{"compound": "aqueous silicon–hydrogen bond oxidation in the SiH(SiH3)2–H cluster model of Si with HO2⁻ as the oxidant", "system": "3 further explicit waters, etchant at 1 mol/L, multistep oxidation", "method": "B3LYP-D4/C-PCM", "remark": "this method missed its lab check", "ΔG at 25 °C from the lower to the upper of the two points defining the ωB97M-V barrier [kJ mol⁻¹]": 82.4}
{"compound": "wet-etch step in which aqueous H3PO4 cleaves the Si-H bond on silicon (modeled as the cluster SiH(SiH3)2-H)", "system": "3 further explicit waters, etchant at 1 mol/L, direct path with no adduct", "method": "B3LYP-D4/C-PCM", "remark": "this method missed its lab check", "ΔG at 25 °C from the lower to the upper of the two points defining the ωB97M-V barrier [kJ mol⁻¹]": 119.8}
{"compound": "the aqueous cleavage of the Si-F bond of SiF3-F by NH3", "system": "3 further explicit waters, etchant at 1 mol/L, associative path", "method": "B3LYP-D4/C-PCM", "remark": "this method missed its lab check", "ΔG at 25 °C from the lower to the upper of the two points defining the ωB97M-V barrier [kJ mol⁻¹]": 74.6}
{"compound": "the aqueous cleavage of the Si-Si bond of SiH2(OH)-SiH2CH3 (a cluster model of carbon-doped silicon) by HF2⁻", "system": "3 further explicit waters, etchant at 1 mol/L, associative path", "method": "B3LYP-D4/C-PCM", "remark": "this method missed its lab check", "ΔG at 25 °C from the lower to the upper of the two points defining the ωB97M-V barrier [kJ mol⁻¹]": 112.1}
{"compound": "aqueous cleavage of the Zn-O bond of Zn(OH)(H2O)2-OGa(OH)2(H2O) (a cluster model of an oxide of In, Ga, Zn or Sn, such as IGZO or ITO) by HF with H3O⁺", "system": "3 further explicit waters, etchant at 1 mol/L, its parts already together, a path on which the metal first binds the new group", "method": "B3LYP-D4/C-PCM", "remark": "this method missed its lab check; the metal has fewer neighbors than in many solids, so may react far more easily than its film; the metal may hold too few waters; ωB97M-V's barriers on metals are below measured ones; forms with a further bridge, which can be much lower, were left out", "ΔG at 25 °C from the lower to the upper of the two points defining the ωB97M-V barrier [kJ mol⁻¹]": 23.7}
{"compound": "aqueous-phase Si–O bond scission in the SiO2 cluster model Si(OSiH3)3-OH by CH3COOH", "system": "3 further explicit waters, etchant at 1 mol/L, associative path", "method": "B3LYP-D4/C-PCM", "remark": "this method missed its lab check", "ΔG at 25 °C from the lower to the upper of the two points defining the ωB97M-V barrier [kJ mol⁻¹]": 66.3}
{"compound": "the aqueous cleavage of the Mo-O bond of MoO2(OH)-OMoO2OH (a cluster model of MoO3) by water (helped by NH3)", "system": "3 further explicit waters, etchant at 1 mol/L, hydrolysis", "method": "B3LYP-D4/C-PCM", "remark": "this method missed its lab check; the metal has fewer neighbors than in many solids, so may react far more easily than its film; the metal may hold too few waters; ωB97M-V's barriers on metals are below measured ones; forms with a further bridge, which can be much lower, were left out", "ΔG at 25 °C from the lower to the upper of the two points defining the ωB97M-V barrier [kJ mol⁻¹]": 48.7}
{"compound": "aqueous oxidation of the Si-Si bond of Si(SiH3)(PH2)(OH)-SiH3 (a cluster model of silicon with phosphorus) by HO2⁻", "system": "3 further explicit waters, etchant at 1 mol/L, multistep oxidation", "method": "B3LYP-D4/C-PCM", "remark": "this method missed its lab check", "ΔG at 25 °C from the lower to the upper of the two points defining the ωB97M-V barrier [kJ mol⁻¹]": 44.8}
{"compound": "aqueous HF + H3O⁺ etch step on an oxidized Hf nitride surface (cluster Hf(OH)3-NHHf(OH)3, Hf-N bond broken)", "system": "3 further explicit waters, etchant at 1 mol/L, its parts already together, a path on which the metal first binds the new group", "method": "B3LYP-D4/C-PCM", "remark": "this method missed its lab check; rough, as its top isn't a saddle; the metal has fewer neighbors than in many solids, so may react far more easily than its film; the metal may hold too few waters; ωB97M-V's barriers on metals are below measured ones; forms with a further bridge, which can be much lower, were left out", "ΔG at 25 °C from the lower to the upper of the two points defining the ωB97M-V barrier [kJ mol⁻¹]": 53.0}
{"compound": "aqueous cleavage of the Si-Si bond of Si(NH2)3-SiH3 (a cluster model of silicon-rich nitride) by HF", "system": "3 further explicit waters, etchant at 1 mol/L, associative path", "method": "B3LYP-D4/C-PCM", "remark": "this method missed its lab check; probably overstates the barrier, as another protonated group would leave first", "ΔG at 25 °C from the lower to the upper of the two points defining the ωB97M-V barrier [kJ mol⁻¹]": 51.9}
{"compound": "the aqueous cleavage of the In-P bond of In(OH)2(H2O)-PH2 (a cluster model of InP) by water", "system": "2 further explicit waters, in pure water, hydrolysis", "method": "B3LYP-D4/C-PCM", "remark": "this method missed its lab check; the metal has fewer neighbors than in many solids, so may react far more easily than its film; the metal may hold too few waters; ωB97M-V's barriers on metals are below measured ones", "ΔG at 25 °C from the lower to the upper of the two points defining the ωB97M-V barrier [kJ mol⁻¹]": 85.9}
{"compound": "the aqueous cleavage of the Si-Si bond of Si(OH)-Si under the dimer of a nine-atom cage cut from Si(100) and capped with H (a cluster model of silicon) by water", "system": "3 further explicit waters, in pure water, direct path with no adduct", "method": "B3LYP-D4/C-PCM", "remark": "this method missed its lab check", "ΔG at 25 °C from the lower to the upper of the two points defining the ωB97M-V barrier [kJ mol⁻¹]": 102.7}